RPBE//rev-vdW-DF2 predicts that the reaction Al(CH3CH(CH2)CH3)2(CH3)* → Al(CH3CH(CH2)CH3)(CH3)* + CH3CH(CH2)CH3* on Al-terminated γ-TiAl(110) (remark: the reactant is unbound in this method, so this means little) has an E$_{TS}$ − E$_{IS}$, with the adsorbed reactant as initial state of 0.03 eV.
ωB97M-V//ωB97X-D3(BJ) predicts that the gas-phase dissociation WCp(CO)2⁻ → W(CO)2⁻ + Cp (remark: not checked against measurements; a ground state's spin is unsure; spin-contaminated) has a dissociation energy at 0 K of 4.96 eV.
DFT-HSE06 gives Hf adsorbed on free-standing single-layer 2H-MoTe$_2$ (remark: the same atoms are lower as another defect; not checked against measurements) a binding energy of the free neutral atom to the sheet (positive if bound) of 1.59 eV.
DFT-PBEsol gives the band of the antisymmetric deformation of CH3 bonded to N (mixed with the antisymmetric deformation of CH3 bonded to C; scissor of CH2 bonded to C and N; 6 modes per cell) at the reacting site after the step N-H* + Hf(NEtMe)4 → N-Hf(NEtMe)3* + HNEtMe on NH$_2$/NH-terminated β-Si$_3$N$_4$(0001) (6.0 NH$_2$ nm⁻², 6.0 NH nm⁻²) (in-plane cell area of 1.5 nm²) (remark: such values missed their lab check in r2SCAN+rVV10; the product may have lower forms) an intensity-weighted average harmonic wavenumber of 1407 cm^-1.
HSE06-D3(BJ)//r²SCAN+rVV10 predicts that the etch step (*Si)GeCl3 + H(g) → *Si• + GeHCl3(g) (H• breaking the last Ge-Si back bond, from the Ge side) on (111) surface of silicon with one H atop every top-layer Si atom (surface area of 1.15 nm² per cell) (remark: not checked against measurements; its electronic state is in doubt) has an energy of the adsorbed product state with respect to the separated reactants of -0.75 eV and a product desorption energy of 0.49 eV.
r²SCAN ΔSCF predicts that an In atom (neighbours O at 2.06, 2.09, 2.11, 2.13 and 2.21 Å; nearest metal Ga at 3.13 Å; 2.48 Å from the defect) at an O vacancy (charge +2; the missing O was bonded to 3 In and 1 Ga; nearest metals Ga at 2.1 Å, In at 2.5 Å, In at 2.5 Å, In at 2.6 Å and Zn at 2.8 Å) in amorphous 4:1:1 indium-gallium-zinc oxide (remark: not checked against measurements; a learned potential made the glass; without the cell's charged background, about 0.2 eV higher per unit of positive charge) has a ΔBE(In 3d) relative to the In mean in the defect-free film of 0.27 eV.
r²SCAN+rVV10 with HSE06 band edges gives a substitutional copper impurity at the indium site in ordered In$_{0.75}$Al$_{0.25}$As [P$\bar{4}$3m, cubic] (chemically ordered alloy, elemental reservoirs (Δμ$_i$ = 0 for all species)) (remark: not checked against measurements) a formation energy for E$_F$ in the middle of the band gap of 2.07 eV and a favored charge state for the Fermi level at the gap center of -1 e.
DFT-PBEsol gives the band of the Hf-O stretch of O bonded to C and Hf (2 modes per cell) at the reacting site after the step O-H* + Hf(OMe)4 → O-Hf(OMe)3* + MeOH on α-cristobalite SiO2(101) with 4.9 single silanols per nm² (1.6 nm² cell) (remark: not checked against measurements; the product may have lower forms; less sure, as it couples to atoms that were held) a per-cell infrared absorption intensity for light polarized normal to the surface of 29 km/mol.